Simulation summary

Mg_Al (site 1 of 7) in Al7P2As5 [R3m] (1 in every 21 substituted) was studied in PET-OMAD-S (machine-learned potential), where its substitution energy equals 0.58 eV.

Within PET-OMat-S (machine-learned potential), vanadium at the scandium position in rock-salt ScN (1 in every 16 substituted) is found to have a substitution energy of 2.14 eV.

Within r2SCAN+rVV10, P_Te (site 2 of 4) in SnGeBi4Te8 [P-1] (1 in every 16 substituted) is found to have a substitution energy of 1.20 eV.

Within PBEsol, As_Si (9-fold site) in Ta5Si3 [Fmmm] (1 in every 12 substituted) is found to have a substitution energy of 1.00 eV.

Within PW91, Sb_Si in β-SiC (1 in every 27 substituted) (remark: doubtful: it includes the strain energy of another functional's geometry) is found to have a substitution energy of 4.39 eV.

Within PET-MAD-S 1.6 (machine-learned potential), Sn substituting for In in chalcopyrite CuInSe2 [I-42d] (1 in 8) is found to have a substitution energy of 1.21 eV.

Ge substituting for Sb in Cu2Sb [P4/nmm] (1 in 8) was studied in PET-OMat-S (machine-learned potential), where its substitution energy equals 0.24 eV.

Within r²SCAN, As_N (next to 1 Hf and 5 Ti) in Ti3HfN2 [Amm2] (1 in every 8 substituted) is found to have a substitution energy of 4.03 eV.